Computed values

Ba2SmOsO6 in Fm-3m by DFT (r2SCAN) => ΔE to next VB (same spin) 0.32 eV
CaFeOSe in Pnma by DFT (r2SCAN) => ΔE to next VB (same spin) 0.00 eV
Sr4Fe3MoO12 in Im-3m by r²SCAN+U => ΔE to next VB (same spin) 0.00 eV
KFeNpN3 in P-1 by DFT (r2SCAN) => ΔE to next VB (same spin) 0.00 eV
RbCuMnS2 in I-4m2 by DFT (r2SCAN) => ΔE to next VB (same spin) 0.06 eV
Na2Hg2IrO6 in C2/m by DFT (r2SCAN) => ΔE to next VB (same spin) 0.00 eV
C26H16CuN4O4 in P-1 by r²SCAN+rVV10 => ΔE to next VB (same spin) 0.79 eV, absolute energy difference between the majority- and minority-spin VBMs 0.67 eV
Cr4OF11 in C2 by r²SCAN+U => ΔE to next VB (same spin) 0.25 eV, absolute energy difference between the majority- and minority-spin VBMs 2.03 eV
NaPuSnCl6 in P-31c by r²SCAN+rVV10 => ΔE to next VB (same spin) 0.00 eV, absolute energy difference between the majority- and minority-spin VBMs 0.96 eV
Mg5MnSb4 in P3m1 by r²SCAN+rVV10 => ΔE to next VB (same spin) 0.05 eV
MnCr2WO8 in Cmmm by r²SCAN+U => ΔE to next VB (same spin) 0.15 eV
KCoAsO4 in R-3 by r²SCAN+U => ΔE to next VB (same spin) 0.00 eV
K2NpTaO6 in Fm-3m by DFT (r2SCAN) => ΔE to next VB (same spin) 0.69 eV
Cu(BF4)F in C2/c by DFT (r2SCAN) => ΔE to next VB (same spin) 0.57 eV
Li4NiSi2O7 in P1 by r²SCAN+U => ΔE to next VB (same spin) 0.06 eV
EuMg3SiN4 in I41/a by DFT (r2SCAN) => ΔE to next VB (same spin) 0.00 eV, absolute energy difference between the majority- and minority-spin VBMs 2.61 eV